Calculated properties

When La₂CrGa₆ (110) (Fm3̄m, No. 225) (t_film = 9.4 Å) is calculated with DFT-r2SCAN (remark: not the ground state), the average nearest-neighbor distance ⟨dNN⟩ is 2.717 angstrom, the slab thickness between the outermost nuclei is 8.974 angstrom and the shortest nearest-neighbor distance is 2.547 angstrom.

When CdHg₂S₂Se (010) (Cmc2₁, No. 36) (t_film = 10.9 Å) is calculated with DFT-HSE06, the average nearest-neighbor distance ⟨dNN⟩ is 2.513 angstrom, the slab thickness between the outermost nuclei is 9.161 angstrom and the shortest nearest-neighbor distance is 2.413 angstrom.

We ran DFT-r2SCAN on the (110) surface of Mn4Co3Ni (P4/mmm) (6.0 Å film) and found that its average nearest-neighbor distance ⟨dNN⟩ is 2.457 angstrom, its slab thickness between the outermost nuclei is 4.191 angstrom and its shortest nearest-neighbor distance is 2.428 angstrom.

We ran DFT-HSE06 on AuGaS₂ (010) (Cc, No. 9) (t_film = 16.8 Å) and found that its average nearest-neighbor distance ⟨dNN⟩ is 2.278 angstrom, its slab thickness between the outermost nuclei is 16.62 angstrom and its shortest nearest-neighbor distance is 2.147 angstrom.

When SrMg₂O₃ (100) (Immm, No. 71) (t_film = 8.3 Å) is calculated with DFT-HSE06, the average nearest-neighbor distance ⟨dNN⟩ is 2.066 angstrom, the slab thickness between the outermost nuclei is 6.986 angstrom and the shortest nearest-neighbor distance is 1.918 angstrom.

When a (100)-oriented slab of LaPdAuGe₂ (thickness t ≈ 9 Å (ordered-cell indices), Cd substitution at the outermost Au sites) is calculated with DFT-PBEsol, the average nearest-neighbor distance ⟨dNN⟩ is 2.650 angstrom, the thickness excluding van der Waals radii is 7.489 angstrom and the shortest interatomic distance between a substituted site and the remainder of the film is 2.676 angstrom.

We ran DFT-HSE06 on the (110) surface of AuSbTe (C2/c) (12.6 Å film) and found that its average nearest-neighbor distance ⟨dNN⟩ is 2.696 angstrom, its slab thickness between the outermost nuclei is 11.92 angstrom and its shortest nearest-neighbor distance is 2.667 angstrom.

We ran HSE06+D3 on a sheet of Sn2GeS2Se4 (C2/m) (1 layer) and found that its average nearest-neighbor distance ⟨dNN⟩ is 2.565 angstrom, its thickness excluding van der Waals radii is 3.078 angstrom, its a-axis length is 3.682 angstrom and its b-axis length is 19.15 angstrom.

We ran DFT-PBEsol on the (100) surface of TbCoO3 (Pnma) (5.5 Å film) and found that its average nearest-neighbor distance ⟨dNN⟩ is 1.924 angstrom, its slab thickness between the outermost nuclei is 4.663 angstrom and its shortest nearest-neighbor distance is 1.841 angstrom.

When Ti₃Cu₂ (110) (I4/mmm, No. 139) (t_film = 6.5 Å) is calculated with DFT-r2SCAN, the average nearest-neighbor distance ⟨dNN⟩ is 2.561 angstrom, the slab thickness between the outermost nuclei is 4.300 angstrom and the shortest nearest-neighbor distance is 2.511 angstrom.

We ran DFT-r2SCAN on SrMg₂Ag (001) (Cmcm, No. 63) (t_film = 16.9 Å) and found that its average nearest-neighbor distance ⟨dNN⟩ is 2.934 angstrom, its slab thickness between the outermost nuclei is 15.68 angstrom and its shortest nearest-neighbor distance is 2.774 angstrom.

We ran r2SCAN+rVV10 on a sheet of SnGeO3 (R-3) (2 layers) and found that its average nearest-neighbor distance ⟨dNN⟩ is 1.935 angstrom, its thickness excluding van der Waals radii is 11.38 angstrom and its mean layer spacing is 6.975 angstrom.

When Ga₂Al₂NP₃ (112̄0) (R3m, No. 160) (t_film = 5.5 Å) is calculated with DFT-r2SCAN, the average nearest-neighbor distance ⟨dNN⟩ is 2.141 angstrom, the slab thickness between the outermost nuclei is 4.372 angstrom and the shortest nearest-neighbor distance is 1.803 angstrom.

When RhCo₂ (100) (P4/nmm, No. 129) (t_film = 5.2 Å) is calculated with DFT-PBEsol, the average nearest-neighbor distance ⟨dNN⟩ is 2.373 angstrom, the slab thickness between the outermost nuclei is 3.751 angstrom and the shortest nearest-neighbor distance is 2.283 angstrom.

When LaCoGeN (100) (P4/nmm, No. 129) (t_film = 9.6 Å) is calculated with DFT-r2SCAN, the average nearest-neighbor distance ⟨dNN⟩ is 2.130 angstrom, the slab thickness between the outermost nuclei is 8.094 angstrom and the shortest nearest-neighbor distance is 1.918 angstrom.

When the (110) surface of Ba3Ca (P4/mmm) (10.1 Å film) is calculated with DFT-r2SCAN, the average nearest-neighbor distance ⟨dNN⟩ is 4.108 angstrom, the slab thickness between the outermost nuclei is 7.251 angstrom and the shortest nearest-neighbor distance is 3.988 angstrom.

When YMn₆Ge₆ (101̄1) (P6/mmm, No. 191) (t_film = 7.7 Å) is calculated with DFT-r2SCAN, the average nearest-neighbor distance ⟨dNN⟩ is 2.557 angstrom, the slab thickness between the outermost nuclei is 7.054 angstrom and the shortest nearest-neighbor distance is 2.499 angstrom.

When a free-standing 2D crystal of CrSCl (Pmmn, No. 59) (2L) is calculated with r2SCAN+rVV10, the average nearest-neighbor distance ⟨dNN⟩ is 2.368 angstrom, the thickness excluding van der Waals radii is 12.65 angstrom and the mean layer spacing is 7.343 angstrom.

When Cu₃O₂F₂ (010) (P2₁/c, No. 14) (t_film = 12.0 Å) is calculated with DFT-HSE06, the average nearest-neighbor distance ⟨dNN⟩ is 1.901 angstrom, the slab thickness between the outermost nuclei is 10.80 angstrom and the shortest nearest-neighbor distance is 1.803 angstrom.

When Sr₄BiTe₂Br (100) (I4/mmm, No. 139) (t_film = 9.9 Å) is calculated with DFT-HSE06, the average nearest-neighbor distance ⟨dNN⟩ is 3.262 angstrom, the slab thickness between the outermost nuclei is 6.842 angstrom and the shortest nearest-neighbor distance is 3.179 angstrom.

When RaCd₂As₂ (112̄0) (P3̄m1, No. 164) (t_film = 9.1 Å) is calculated with DFT-HSE06, the average nearest-neighbor distance ⟨dNN⟩ is 2.827 angstrom, the slab thickness between the outermost nuclei is 6.986 angstrom and the shortest nearest-neighbor distance is 2.671 angstrom.

When SrRh₂As₂ (001) (P2₁/c, No. 14) (t_film = 16.7 Å) is calculated with DFT-r2SCAN, the average nearest-neighbor distance ⟨dNN⟩ is 2.543 angstrom, the slab thickness between the outermost nuclei is 15.51 angstrom and the shortest nearest-neighbor distance is 2.315 angstrom.

We ran DFT-r2SCAN on the (100) surface of BaPt2Al2 (P4/nmm) (4.4 Å film) and found that its average nearest-neighbor distance ⟨dNN⟩ is 2.596 angstrom, its slab thickness between the outermost nuclei is 2.929 angstrom and its shortest nearest-neighbor distance is 2.459 angstrom.

We ran DFT-r2SCAN on In₂AlSb₃ (010) (Imm2, No. 44) (t_film = 20.3 Å) and found that its average nearest-neighbor distance ⟨dNN⟩ is 2.733 angstrom, its slab thickness between the outermost nuclei is 18.55 angstrom and its shortest nearest-neighbor distance is 2.670 angstrom.

When PuPd₂Si₂ (100) (I4/mmm, No. 139) (t_film = 8.1 Å) is calculated with DFT-PBEsol (remark: not the ground state), the average nearest-neighbor distance ⟨dNN⟩ is 2.508 angstrom, the slab thickness between the outermost nuclei is 6.211 angstrom and the shortest nearest-neighbor distance is 2.325 angstrom.

When Sc₅Ag₄Zn (101) (P4/mmm, No. 123) (t_film = 9.9 Å) is calculated with DFT-r2SCAN, the average nearest-neighbor distance ⟨dNN⟩ is 2.864 angstrom, the slab thickness between the outermost nuclei is 9.079 angstrom and the shortest nearest-neighbor distance is 2.797 angstrom.

We ran DFT-r2SCAN on Hf₆VAs₂ (101̄0) (P6̄2m, No. 189) (t_film = 12.7 Å) and found that its average nearest-neighbor distance ⟨dNN⟩ is 2.732 angstrom, its slab thickness between the outermost nuclei is 11.11 angstrom and its shortest nearest-neighbor distance is 2.621 angstrom.

We ran DFT-r2SCAN on Ir₃Cu₄Al₃ (100) (P2/m, No. 10) (t_film = 22.5 Å) and found that its average nearest-neighbor distance ⟨dNN⟩ is 2.499 angstrom, its slab thickness between the outermost nuclei is 20.73 angstrom and its shortest nearest-neighbor distance is 2.423 angstrom.

When a (100) film of Ag3Sn (about 9 Å thick ({11-20} on the underlying hexagonal axes), with Pd for the outermost Ag) is calculated with DFT-PBEsol, the average nearest-neighbor distance ⟨dNN⟩ is 2.691 angstrom, the thickness excluding van der Waals radii is 7.603 angstrom and the shortest interatomic distance between a substituted site and the remainder of the film is 2.513 angstrom.

We ran DFT-HSE06 on the (100) surface of In4GaP5 (I-4m2) (4.1 Å film) and found that its average nearest-neighbor distance ⟨dNN⟩ is 2.433 angstrom, its slab thickness between the outermost nuclei is 2.626 angstrom and its shortest nearest-neighbor distance is 2.290 angstrom.

When Au₃Ag₂In (100) (Pmmn, No. 59) (t_film = 7.2 Å) is calculated with DFT-r2SCAN, the average nearest-neighbor distance ⟨dNN⟩ is 2.865 angstrom, the slab thickness between the outermost nuclei is 5.221 angstrom and the shortest nearest-neighbor distance is 2.841 angstrom.

We ran DFT-PBEsol on the (110) surface of PdSeI2 (P-1) (10.7 Å film) and found that its average nearest-neighbor distance ⟨dNN⟩ is 2.532 angstrom, its slab thickness between the outermost nuclei is 10.38 angstrom and its shortest nearest-neighbor distance is 2.397 angstrom.